{"formula": "Ti4Al", "sg": "Imma", "xc": "r2SCAN", "largest atom-resolved magnetic moment [μ_B]": 0.97, "magnetisation μ_0M [T]": 0.00, "absolute value of the spin polarization at E_F [%]": 0.00}
{"formula": "vanadium molybdenum oxide (VMo2O6)", "sg": "#136", "xc": "r2SCAN+rVV10", "largest atom-resolved magnetic moment [μ_B]": 1.12, "magnetisation μ_0M [T]": 0.00, "absolute value of the spin polarization at E_F [%]": 0.00, "min(E_non-FM) − E_FM [meV per magnetic atom]": -20}